Simulation summary

Within rSCAN, the (10-10) surface of Ge3Si (P63mc) (13.6 Å film, hydrogen-capped) is found to have an ionization energy of 4.5 eV. Within DFT-HSE06, a V_{O}⁰ center (site 6 of 10) in monoclinic Ta₃SbO₁₀ (Pm) (28-atom cell) is found to have a calculated maximum gap around the Fermi energy of 3.231 eV and a calculated occupied-unoccupied gap of 3.231 eV. Within PBEsol+D3, a Teᵢ⁰ center in wurtzite magnesium telluride (36-atom cell, Mg-rich) (remark: doubtful: it includes the strain energy of another functional's geometry) is found to have an E_f of 2.6 eV. A neutral N vacancy (site 2 of 8) in HfSi2N4 (Pm) (28-atom cell) was studied in DFT (LDA), where its largest host-atom relaxation distance equals 0.453 Å. Within DFT (LDA), a Zr_{Sc} center in rhombohedral Sc₂InAl₂N₅ (R3̄m) (25% Zr) (remark: doubtful) is found to have a M_tot per cell of 0.200 Bohr magnetons and a maximum site-projected spin moment of 0.153 Bohr magnetons. Within HSE06@PBE, a nanosheet of trigonal InGaS₂ (P3̄m1) (1 layer) (remark: doubtful) is found to have an ionization energy of 6.7 eV. A Bi_{Sn} center in tetragonal SnC (tin monocarbide) (I4̄m2) (under -1.5% of biaxial strain in the (001) plane, 1 in 16) was studied in DFT-PBEsol (remark: doubtful: the moment doesn't fit the electron count, so bands are partly filled on this k-mesh), where its M_tot per cell equals 0.778 Bohr magnetons and its maximum site-projected spin moment equals 0.097 Bohr magnetons. Within PBE+D3(BJ), the (0001) surface of trigonal K₂O (dipotassium monoxide) (P3̄) (18.1 Å film) is found to have an ionization energy of 1.8 eV. A nanosheet of trigonal In₂SeS (P3m1) (2 layers) was studied in PBE+D3(BJ), where its ⟨dNN⟩ equals 2.599 Å, its z_max − z_min of the atomic positions equals 13.48 Å and its average layer spacing d_avg equals 8.206 Å. Within DFT (LDA), a (001)-oriented slab of PbS (lead monosulfide) (about 15 Å thick, with Sn for the outermost Pb) is found to have a conduction band minimum below the vacuum level of 4.3 eV. Within PBEsol+D3(BJ), a Mg_{Sn}⁰ center (site 1 of 2) in monoclinic MgSn₂O₃ (P2₁/m) (24-atom cell) is found to have a calculated maximum gap around the Fermi energy of 1.408 eV and a calculated occupied-unoccupied gap of 1.408 eV. A Si_{Pb}⁰ center in hexagonal PbSi₂C₃ (P6₃mc) (36-atom cell, from the pure elements) was studied in PBEsol+D3(BJ) (remark: doubtful: it includes the strain energy of another functional's geometry), where its E_f equals -4.9 eV.